{"formula": "orthorhombic Mg₂PbSe₂Sn₂Te₃", "sg": "No. 71", "xc": "DFT-r2SCAN", "remark": "doubtful", "mean electron mass [electron masses]": 0.28}
{"formula": "CO2", "sg": "C2", "xc": "mBJ", "mean electron mass [electron masses]": 2.39}
{"formula": "Cd5PbS6", "sg": "C2/m", "xc": "DFT-PBEsol", "mean electron mass [electron masses]": 0.24}
{"formula": "BaPbTiSnO6", "sg": "Pmmm", "xc": "DFT-r2SCAN", "mean electron mass [electron masses]": 0.39}
{"formula": "orthorhombic BrIS₂Sc₂", "sg": "No. 25", "case": "two-dimensional crystal, 1-layer slab", "xc": "rVV10", "remark": "doubtful", "mean electron mass [electron masses]": 0.99}
{"formula": "orthorhombic InS₃Sc", "sg": "No. 36", "case": "two-dimensional crystal, 1-layer slab", "xc": "rVV10", "remark": "doubtful", "mean electron mass [electron masses]": 0.54}
{"formula": "Li2InGaS4", "sg": "I-4", "xc": "mTASK", "mean electron mass [electron masses]": 0.65}
{"formula": "triclinic Al₃As₄In", "sg": "No. 1", "xc": "DFT-HSE06", "remark": "doubtful", "mean electron mass [electron masses]": 0.31}
{"formula": "monoclinic Ge₂S₄SeSn₄Te", "sg": "No. 8", "xc": "DFT-r2SCAN", "mean electron mass [electron masses]": 0.31}
{"formula": "K5H4F", "sg": "Immm", "xc": "DFT-r2SCAN", "mean electron mass [electron masses]": 0.66}
{"formula": "hexagonal BiNaSr", "sg": "No. 189", "xc": "WC", "remark": "doubtful: the gap is so narrow that the bands may be inverted", "mean electron mass [electron masses]": 0.04}
{"formula": "InSc2AlO6", "sg": "Cm", "xc": "DFT-PBEsol", "mean electron mass [electron masses]": 0.47}
{"formula": "tetragonal phosphonium bromide (PH₄Br)", "sg": "No. 129", "case": "two-dimensional crystal, 2L", "xc": "r2SCAN+D3(BJ)", "mean electron mass [electron masses]": 0.84}
{"formula": "tetragonal AtCaF", "sg": "No. 129", "xc": "r2SCAN+D3(BJ)", "mean electron mass [electron masses]": 0.26}
{"formula": "rhombohedral HfLaO₁₄Y₃Zr₃", "sg": "No. 166", "xc": "DFT-r2SCAN", "mean electron mass [electron masses]": 0.78}
{"formula": "orthorhombic AsBa₂Li₄P₃", "sg": "No. 38", "xc": "DFT-r2SCAN", "remark": "doubtful", "mean electron mass [electron masses]": 0.39}
{"formula": "tetragonal BrSbSr₂", "sg": "No. 141", "xc": "DFT-PBEsol", "remark": "doubtful", "mean electron mass [electron masses]": 0.37}
{"formula": "Pb2SO5", "sg": "C2/m", "xc": "DFT-HSE06", "mean electron mass [electron masses]": 0.58}
{"formula": "orthorhombic Br₂CsORb₃", "sg": "No. 71", "xc": "vdW-DF3-opt1", "remark": "doubtful: the gap is so narrow that the bands may be inverted", "mean electron mass [electron masses]": 0.37}
{"formula": "monoclinic GaInS₂", "sg": "No. 15", "xc": "DFT-r2SCAN", "mean electron mass [electron masses]": 0.30}
{"formula": "monoclinic AsNSr₂Zn", "sg": "No. 11", "xc": "MS-PBEl", "mean electron mass [electron masses]": 0.70}
{"formula": "monoclinic S₄Sb₆Se₂Te₃", "sg": "No. 8", "xc": "r2SCAN+rVV10", "mean electron mass [electron masses]": 0.23}
{"formula": "InAsO4", "sg": "I41/amd", "xc": "r2SCAN+rVV10", "mean electron mass [electron masses]": 0.25}
{"formula": "trigonal Cs₂F₁₂La₂PbSn", "sg": "No. 143", "xc": "DFT-r2SCAN", "mean electron mass [electron masses]": 0.90}
{"formula": "orthorhombic As₂Na₆O₁₂Rb₃Sb", "sg": "No. 23", "xc": "DFT-r2SCAN", "mean electron mass [electron masses]": 0.53}
{"formula": "Ba2CN2Br2", "sg": "C2/m", "xc": "DFT-PBEsol", "mean electron mass [electron masses]": 0.42}
{"formula": "tetragonal Ga₅NP₄", "sg": "No. 82", "xc": "DFT-r2SCAN", "mean electron mass [electron masses]": 0.13}
{"formula": "trigonal Bi₂CsNa₅", "sg": "No. 156", "xc": "mTASK", "mean electron mass [electron masses]": 0.21}
{"formula": "monoclinic BeTe₂Zn", "sg": "No. 8", "xc": "DFT-r2SCAN", "remark": "doubtful", "mean electron mass [electron masses]": 0.41}
{"formula": "monoclinic OSSe₆Si₄", "sg": "No. 8", "xc": "BEEF-vdW", "mean electron mass [electron masses]": 1.02}
{"formula": "monoclinic Al₂As₈Ga₅In", "sg": "No. 5", "xc": "DFT-PBEsol", "mean electron mass [electron masses]": 0.04}
{"formula": "Tl7InTe4", "sg": "P3m1", "xc": "DFT-r2SCAN", "remark": "doubtful: the gap is so narrow that the bands may be inverted", "mean electron mass [electron masses]": 0.25}